{"formula": "Ru(0001), with a quarter layer of O in hcp hollows (2×2)", "case": "C atom (bonded to 3 H and N; one of 2 alike) of intact adsorbed SiH3(NMe2), coverage 0.99 per nm²", "xc": "r²SCAN on r²SCAN+rVV10 geometries", "remark": "at best metastable, as a reacted form is lower", "C Bader charge (ground state) [e]": 0.24, "Q_Bader of C (final state, incl. core-hole charge) [e]": -0.83, "adsorbate Bader electron gain in the core-hole state (overstates charge transfer)": 0.34}
{"formula": "dried amorphous SiO2 surface with strained, exposed Si and a free OH density of 1.4 nm⁻²", "case": "C atom (in C5H5Mg; bonded to H, 2 C and Mg; one of 5 alike) of reacted MgCp2 (split into C5H5Mg (on O) and C5H5 (on Si)), coverage 0.69 per nm²", "xc": "r²SCAN on r²SCAN+rVV10 geometries", "remark": "one small patch, and a learned potential made the glass; the surface is metastable, as it has a lower form; other products may be lower", "C Bader charge (ground state) [e]": -0.24, "Q_Bader of C (final state, incl. core-hole charge) [e]": -1.28, "adsorbate Bader electron gain in the core-hole state (overstates charge transfer)": 0.07}
{"formula": "bare RuAl(110) surface", "case": "C atom (bonded to O and Mo, and to 2 Ru and Al of the surface; one of 2 alike) of intact adsorbed Mo(CO)6, coverage 1.00 per nm²", "xc": "r²SCAN on r²SCAN+rVV10 geometries", "remark": "at best metastable, as a reacted form is lower", "C Bader charge (ground state) [e]": 0.25, "Q_Bader of C (final state, incl. core-hole charge) [e]": -0.38, "adsorbate Bader electron gain in the core-hole state (overstates charge transfer)": 1.04, "range (max − min) of C 1s shifts over like atoms in the initial-state approximation [eV]": 0.13}
{"formula": "gaseous (tert-butyl)arsine (AsH2(tBu))", "case": "C atom (bonded to 3 C and As), isolated molecule", "xc": "r²SCAN on r²SCAN+rVV10 geometries", "C Bader charge (ground state) [e]": -0.18, "Q_Bader of C (final state, incl. core-hole charge) [e]": -1.09}
{"formula": "bare C54-TiSi2(001)", "case": "C atom (bonded to H and 2 C; one of 2 alike) of intact adsorbed MgCp2, coverage 0.64 per nm²", "xc": "r²SCAN on r²SCAN+rVV10 geometries", "remark": "the thin slab distorts; the surface is metastable, as it has a lower form; partly dissociated, with a bond stretched by over 18%", "C Bader charge (ground state) [e]": -0.16, "Q_Bader of C (final state, incl. core-hole charge) [e]": -1.24, "adsorbate Bader electron gain in the core-hole state (overstates charge transfer)": 0.46}
{"formula": "F-terminated amorphous Al2O3 (7.2 F nm⁻²)", "case": "C atom (bonded to 3 H and In; one of 2 alike) of intact adsorbed InMe3, coverage 0.90 per nm²", "xc": "r²SCAN on r²SCAN+rVV10 geometries", "remark": "one small patch, and a learned potential made the glass; the surface is metastable, as it has a lower form; at best metastable, as a reacted form is lower; a bond of the surface opens", "C Bader charge (ground state) [e]": -0.39, "Q_Bader of C (final state, incl. core-hole charge) [e]": -1.20, "adsorbate Bader electron gain in the core-hole state (overstates charge transfer)": 0.07, "range (max − min) of C 1s shifts over like atoms in the initial-state approximation [eV]": 0.20}
{"formula": "bare Mo(110) slab", "case": "C atom (bonded to H and 2 C, and to Mo of the surface) of intact adsorbed acetylacetone (enol), coverage 0.89 per nm²", "xc": "r²SCAN on r²SCAN+rVV10 geometries", "C Bader charge (ground state) [e]": -0.17, "Q_Bader of C (final state, incl. core-hole charge) [e]": -1.27, "adsorbate Bader electron gain in the core-hole state (overstates charge transfer)": 0.84}
{"formula": "H–Si(100)(2×1) with one Si–H bond per dimer atom", "case": "C atom (in COS; bonded to O and S, and to Si of the surface) of reacted COS (inserted into a surface Si-Si bond), coverage 0.85 per nm²", "xc": "r²SCAN on r²SCAN+rVV10 geometries", "remark": "other products may be lower", "C Bader charge (ground state) [e]": 0.40}